[harmonic transition-state theory on optB88-vdW//rev-vdW-DF2] the reaction AlH2(CH3)* → AlH2* + CH3* on Al-terminated Al3Ti(110) (remark: the same calculation in rev-vdW-DF2 missed its lab check on barriers): base-10 logarithm of the forward reaction rate constant in s⁻¹ at 200 °C = 6.9, base-10 logarithm of the forward reaction rate constant in s⁻¹ at 300 °C = 7.9, base-10 logarithm of the forward reaction rate constant in s⁻¹ at 400 °C = 8.7, log10 k_b (s⁻¹ per site, unit coverages) at 300 °C = 11.5, log10 of the reactive uptake coefficient per gas-surface collision at T = 300 °C = 0.0
[r2SCAN-D4/SMD//B3LYP-D4] aqueous cleavage of the Si-N bond of Si(NH2)2-NH in the ring Si(NH2)2NH(SiH2NH)2 (a cluster model of silicon nitride) by F⁻, 1 M etchant, 3 more waters treated explicitly, associative channel (remark: this method missed its lab check): ΔG_RC relative to isolated reactants (T = 25 °C) = 20.4 kJ mol⁻¹, Gibbs energy change from the separated reactants to the first intermediate (adduct) at 25 °C = 43.7 kJ mol⁻¹, relative Gibbs energy of TS2 (hydrogen transfer, 25 °C, separated reactants as zero) = 61.1 kJ mol⁻¹, ΔG(IM2) relative to isolated reactants (adduct, T = 25 °C) = 61.8 kJ mol⁻¹, relative Gibbs energy of intermediate 3 (adduct, 25 °C, separated reactants = 0) = 61.7 kJ mol⁻¹, ΔG(TS3, Si–N cleavage) vs. separated reactants at 25 °C = 69.7 kJ mol⁻¹
[ωB97X-D3(BJ)] gaseous BMe2(StBu)⁺, doublet, cation of: (tert-butanethiolato)dimethylborane: vibrational zero-point energy = 5.465 eV
[r2SCAN] amorphous InGaZnO4 (a-InGaZnO4), Ga atom (with a share of the trapped electrons; neighbours O at 1.93, 1.94 and 2.05 Å; nearest metal Zn at 2.70 Å; 1.95 Å from the defect) at an O vacancy holding one H (charge -1; as H on metal; the missing O was bonded to 1 In, 2 Ga and 1 Zn; nearest metals Ga at 2.0 Å, Zn at 2.0 Å, Ga at 2.2 Å, In at 2.4 Å and Zn at 3.3 Å) (remark: such values missed their lab check; a learned potential made the glass; it may ionize in a larger cell; metals trap two of the electrons, and in HSE06 such forms are almost never as stable as charge +1): ⁷¹Ga quadrupole coupling C_Q (eQV_zz/h) = 29.9 MHz, EFG asymmetry parameter η = 0.35
[r2SCAN] amorphous indium gallium oxide with an atomic In:Ga ratio of 3:1, In atom (bonded to 6 O; 3.78 Å from the defect) at an O vacancy holding one H (charge -1; as H on metal; the missing O was bonded to 3 In and 1 Ga; nearest metals In at 2.0 Å, Ga at 2.1 Å, In at 2.5 Å, In at 3.3 Å and In at 3.6 Å) (remark: not checked against measurements; a learned potential made the glass; it may ionize in a larger cell; metals trap two of the electrons, and in HSE06 such forms are almost never as stable as charge +1; includes a lasting rearrangement of the glass; without the cell's charged background, about 0.2 eV higher per unit of positive charge; with the core hole its sign may differ): initial-state In 1s core-level binding energy shift relative to the In average in the defect-free film = -0.52 eV, In 1s binding energy shift in the initial-state approximation, relative to the same atom without the defect = -0.60 eV
[rev-vdW-DF2] H-transfer step from adsorbed CH3CO to the Rh(111) surface, CH3CO* → CH2CO* + H*: transition-state C–H bond length for the bond being broken = 1.52 angstrom, imaginary frequency of the transition state (magnitude, rigid slab) = 873 cm^-1, net QTAIM charge on the adsorbate in the transition state = -0.37 e, ZPVE correction to the forward barrier height = -0.16 eV
[rev-vdW-DF2//r2SCAN+rVV10] amorphous HfO2 surface bearing 6.7 OH groups per nm², reaction MoO2Cl2 → MoO2Cl* + Cl* at a full inhibitor layer of aniline (bound by aniline + OH* → C6H6N* + H2O; 4.2 per nm²), 1.19 nm² periodic slab model (remark: not checked against measurements; in the adsorbed product the ligand only bridges to the surface; one patch of a glass that a learned potential made): reaction energy to the adsorbed products, relative to the separated reactants = 0.57 eV
[scalar-relativistic MP2] pair of neutral Ga and Hg atoms in vacuum, lowest potential curve found, separated-atom asymptote set to zero (remark: not checked against measurements): V(r = 1.4 Å) = 34.15 eV, V(r = 1.5 Å) = 21.91 eV, V(r = 1.6 Å) = 14.03 eV, V(r = 1.8 Å) = 5.647 eV, V(r = 2 Å) = 2.108 eV, V(r = 2.2 Å) = 0.573 eV
[r2SCAN] amorphous In-Ga-Zn oxide (In:Ga:Zn = 3:1:2), In atom (bonded to 6 O; 3.94 Å from the defect) at an O vacancy (charge +2; the missing O was bonded to 1 In and 2 Zn; nearest metals Zn at 2.2 Å, In at 2.6 Å, Zn at 2.9 Å, Zn at 3.2 Å and In at 3.2 Å) (remark: such values missed their lab check, which had only other elements; a learned potential made the glass): ¹¹⁵In nuclear quadrupole coupling constant (C_Q) = 115 MHz, EFG asymmetry parameter η = 0.39
[r2SCAN+rVV10] antipolar Pbca Hf0.5Zr0.5O2 co-doped with 6.25% Al and 3.12% Ce on the cation sublattice and charge-compensated by 1.56% vacancies on the O sublattice, zero external stress, random alloy modelled by one Zr15Hf14Al2CeO63 SQS: mean Bader charge on Al atoms = 2.60 e, mean Bader charge on Hf atoms = 2.72 e, mean Bader charge on Zr atoms = 2.69 e, mean Bader charge on Ce atoms = 2.37 e, mean Bader charge on O atoms = -1.36 e
[ωB97M-V//ωB97X-D3(BJ)] the gas-phase dissociative ionization e⁻ + Ge(OH)(Me-amd) → Ge(Me-amd)⁺ + OH + 2 e⁻, Me-amd: N,N'-dimethylacetamidinato (remark: not checked against measurements): thermochemical threshold at 0 K = 9.77 eV
[PBEsol] perovskite SrTiO3 with 1 Ba for Sr in 4 formula units, (001) film clamped to the lattice of SrRuO3, space group Pm (remark: not checked against measurements; for one orientation of the dopants): lowest zone-centre optical mode frequency (20-atom cell, LO–TO splitting neglected) = 34 cm^-1, highest zone-centre optical phonon frequency in the 20-atom cell without LO-TO splitting = 817 cm^-1
[r2SCAN+rVV10//rev-vdW-DF2] Si adatom on Al/Ni-terminated NiAl(110) (remark: the same calculation in rev-vdW-DF2 missed its lab check): energy of formation from SiH4(g) and H2(g) = 0.06 eV
[transition-state theory on rev-vdW-DF2//r2SCAN+rVV10] bare Ru(0001), reaction Ta(NMe2)5 → Ta(NMe2)4* + NMe2* (Ta(NMe2)5 = pentakis(dimethylamido)tantalum) at a full inhibitor layer of acetic acid (bound by AcOH → C2H3O2* + ½ H2; 7.6 per nm²), 1.57 nm² cell, gas at 10 Pa (remark: not checked against measurements; a surface atom is drawn up, over an unknown barrier; from a constrained structure, not a true saddle; its electronic state is in doubt; the top may be a constrained point on the way into the layer; with estimated vibrations): log10 of the first-order rate constant for reaction of the adsorbed species, in s⁻¹, at 250 °C = -45.1
[ωB97M-V//ωB97X-D3(BJ)] Cl⁻ formation from gaseous GeCl2(CO) by electron-induced ion-pair dissociation, leaving GeCl(CO)⁺ (remark: not checked against measurements): thermochemical threshold at 0 K = 7.43 eV
[HSE06-D3(BJ)//r2SCAN+rVV10] amorphous TiO2 surface bearing 4.1 OH groups per nm², reaction O-H* + MoO2Cl2 → O-MoO2Cl* + HCl at a full inhibitor layer of bis(dimethylamino)dimethylsilane (bound by SiMe2(NMe2)2 + H* → SiC4H12N* + C2H7N; 2.0 per nm²), less one molecule per cell,, 1.46 nm² periodic slab model (remark: not checked against measurements; one patch of a glass that a learned potential made): apparent barrier (transition state vs. separated reactants) = -0.33 eV, reaction barrier from the adsorbed state = 0.87 eV, transition-state destabilization by the inhibitor (positive if raised), inhibited minus uninhibited surface at their respective best sites = 0.73 eV, reaction energy to the adsorbed products, relative to the separated reactants = -0.99 eV, reaction energy between isolated reactants and isolated products = -0.57 eV
[HSE06-D3(BJ)//r2SCAN+rVV10] otherwise hydrogen-covered AlN(0001) surface, reaction C2H5* → C2H5(g) (desorption of a radical) at a surface Al atom, θ_H = 0.75 ML, neighbouring Al site occupied by H, cell area 1.00 nm² (remark: not checked against measurements): desorption energy = 3.93 eV
[LAK on r2SCAN geometries] amorphous gallium zinc oxide with an atomic Ga:Zn ratio of 1:5, Zn atom (bonded to 4 O; 3.22 Å from the defect) at an O vacancy (charge 0; the missing O was bonded to 1 Ga and 2 Zn; nearest metals Ga at 1.6 Å, Zn at 1.6 Å, Zn at 1.7 Å, Zn at 3.2 Å and Ga at 3.3 Å) (remark: such values missed their lab check; a learned potential made the glass): electric quadrupole interaction constant C_Q(⁶⁷Zn) = 28.4 MHz
[r2SCAN+rVV10] short-circuited capacitor of tetragonal P42/nmc Hf0.5Zr0.5O2(100) with Si-terminated CoSi2(001) electrodes, 8 cation planes thick, ordered alloy, clamped to the polar phase's lattice, pseudocubic indices, fourfold axis in the plane along the polar phase's long axis, fluorite-type CoSi2 strained to fit the film, abrupt single-domain model, at the wider of its two interfaces (remark: not checked against measurements; the electrode is strained by up to 5.1%; the film didn't stay uniform, so its phase and any polarization are only the starting ones; the film reconstructed here): 2D density of O(film)···Si(electrode) close contacts = 7.6 per nm², d_min(O_film–Si_electrode) = 1.68 angstrom, average O(film)–Si(electrode) bond length = 1.69 angstrom, 2D density of Zr(film)···Si(electrode) close contacts = 15.1 per nm², d_min(Zr_film–Si_electrode) = 2.92 angstrom, average Zr(film)–Si(electrode) bond length = 3.05 angstrom
[ωB97M-V//ωB97X-D3(BJ)] electron-attachment-induced NH3 loss from gas-phase SiF4(NH3) giving SiF4⁻ (remark: not checked against measurements): thermochemical threshold at 0 K = 0.68 eV
[CCSD(T)//ωB97X-D3(BJ)] the gas-phase ion-pair formation e⁻ + BH(OtBu) → BH⁻ + OtBu⁺ (rearranged) + e⁻ (remark: not checked against measurements): thermochemical threshold at 0 K = 10.89 eV
[r2SCAN] zinc-blende BAs, P dopant on a B site (P_{B}), in the q = +2 charge state: interatomic separation r(P-As) for the 4 As atoms closest to P = 2.29 angstrom, force constant k of the P–As stretch (4 nearest As atoms) = 8.7 eV/Å²
[HSE06-D3(BJ)//r2SCAN+rVV10] methylated amorphous SiO2 (a model of SiOCH), with 2.8 Si-CH3 and 1.4 OH per nm², RuO4 adsorbed on a full inhibitor layer of pivalic acid (bound by tBuCOOH + OH* → C5H9O2* + H2O; 0.7 per nm²), 1.45 nm² cell (remark: not checked against measurements; one patch of a glass that a learned potential made; the slab may have a lower form): non-dissociative adsorption energy (negative if bound) = -0.68 eV
[r2SCAN+rVV10] Ge(110)-H surface, reaction SnH4(g) + H* → SnH3* + H2(g) (exchange with a surface group; the two bonds swap partners) at a surface Ge atom, 1.36 nm² simulation cell (remark: other bonds change too; the product isn't quite the equation's): change in zero-point energy from the separated reactants to the separated products = -0.11 eV